First-principles data

At the LDA (VWN) level, a (100) slab of MnCo [Pmma] (9.7 Å thick layer) (remark: doubtful: it includes the strain energy of another functional's geometry) shows a surface energy of 3.49 J/m².
At the PBEsol+DMFT level, NiSi [Pmmn] shows a largest lasting moment of a d shell in the paramagnet of 0.010 μB and a largest instantaneous moment of a d shell of 0.968 μB.
At the HSE06 level, Vac_Se^{0} (site 2 of 2) in PdNi3Se6 [R3] (supercell size: 30 atoms, reference: pure elements) (remark: doubtful: it includes the strain energy of another functional's geometry) shows a formation energy of 0.73 eV.
At the HSE06 level, Ga4PAsSb2 [I-4] shows a calculated widest gap near the Fermi level of 1.276 eV and a calculated gap between filled and empty levels of 1.276 eV.
According to r2SCAN, Mg4Pt2InAl [P-6m2] has a formation energy of -0.66 eV per atom.
At the LDA+U level, a sheet of VOBr2 [Immm] (N = 3 layers) shows an ionization potential of 6.65 eV.
According to PBEsol, ordered Mg0.25Cd0.75Se [P-43m] has a volume of 27.6 Å³ per atom.
According to PBEsol, Sc_Au^{0} (next to 5 Au, 3 Sc and 2 Zr) in ScZr2Au6 [C2/m] (supercell of 27 atoms) (remark: doubtful: the average over energy may be far from the value at the Fermi level itself, and can even change the other way) has a density of states within about 0.4 eV of the Fermi level of 0.604 states/eV per atom.
At the HSE06 level, Fe_Ru in RuAgF6 [P-31c] (1 out of 6) (remark: doubtful: it includes the strain energy of another functional's geometry) shows a substitution energy of 0.52 eV.
At the r2SCAN level, ZrMoAl6 [P4/mmm] shows a lattice constant a of 3.857 Å and a lattice constant c of 8.609 Å.
At the r2SCAN level, HfTa4VC4 [P2/m] shows a lattice constant a of 5.421 Å, a lattice constant b of 3.133 Å and a lattice constant c of 7.633 Å.
According to rVV10, Cu substituting for Pd in PdSe2O5 [C2/c] (1 in 4) has a net spin moment of the cell of 1 μB and a largest spin moment on one atom of 0.584 μB.
According to r2SCAN, BaSrGeS4 [P2_1/m] has an onset of strong absorption (10 per μm) of 3.874 eV, a reflectance at 589 nm of 16.32 %, a refractive index at 589 nm of 2.356, an extinction coefficient at 589 nm of 0.000, a refractive index at 193 nm of 2.781 and an extinction coefficient at 193 nm of 1.551.
At the LDA level, Re_W (site 5 of 5) in W5MoIr5Cu [Pm] (1 out of 10) (remark: doubtful: it includes the strain energy of another functional's geometry) shows a substitution energy of -0.05 eV.
At the r2SCAN level, a (010) slab of Cd4HgS3Se2 [R3m] (4.2 Å thick layer) shows a calculated band gap of 2.15 eV.
According to r2SCAN, C_S (3-fold site) in chalcostibite CuSbS2 (6.25% C-doped) (remark: doubtful: the cells may differ in a second way, such as a distortion that only some of them made, so their differences needn't come from the stated change) has a mean distance from the doped site to its 3 nearest neighbours of 2.026 Å and a change in volume per atom of -1.784 %.
According to HSEsol, Zr6AlGa2N3 [C2/m] has a volume of 15.7 Å³ per atom.
At the vdW-DF-cx level, Cs_i^{0} in CsMg4As3 [P4/mmm] (supercell size: 32 atoms, reference: pure elements) shows a formation energy of 2.27 eV.
According to HSE06, Ga4SiO8 [C2/m] has a calculated smallest direct gap of 4.613 eV.
According to HSE06, Cu2CdSiSSe3 [Cm] has a calculated band gap of 1.75 eV.
At the PBEsol+D3(BJ) level, a (010) slab of MgCd3SSe3 [Cm] (6.4 Å thick layer) shows an electron affinity of 3.97 eV.
At the r2SCAN level, Ag_Pd in PbPdO2 [Imma] (1 out of 8) shows a density of states within about 0.4 eV of the Fermi level of 0.210 states/eV per atom.
At the HISS level, a (100) slab of K2NaNbSe4 [I-42m] (12.0 Å thick layer) shows a calculated band gap of 2.79 eV.
At the HSE06 level, YCo2P2 [P4/nmm] shows a calculated band gap of 0.00 eV.